{"formula": "Co1 H7 K2", "sg": "P3m1, #156", "case": "spin-restricted", "xc": "DFT-r2SCAN", "density [g/cm³]": 2.03, "cohesive energy [eV/atom]": 2.47}
{"formula": "Ga1 Ni4 Y1", "sg": "Cmmm, #65", "xc": "DFT-r2SCAN", "density [g/cm³]": 7.90, "energy above competing phases [meV/atom]": -28, "cohesive energy [eV/atom]": 4.73, "states at Fermi level [per eV per atom]": 0.47}
{"formula": "O2 Zr1", "sg": "P4_2/nmc, #137", "xc": "DFT-PBE", "density [g/cm³]": 5.91, "energy above competing phases [meV/atom]": 36, "cohesive energy [eV/atom]": 7.53, "lab value": "density 6.1 g/cm³ (tetragonal, high-temperature form); O2 Zr1 (phase not stated): cohesive energy 7.573 eV per atom (heats of formation)"}
{"formula": "Ni1 O3 Rb3", "sg": "C2/m, #12", "xc": "DFT-r2SCAN", "density [g/cm³]": 4.39, "energy above competing phases [meV/atom]": -18, "cohesive energy [eV/atom]": 3.50}